Calculated properties

r²SCAN+D4 run on hexagonal Sb2Te (P-3m1) finished: formation energy = 0.03 eV per atom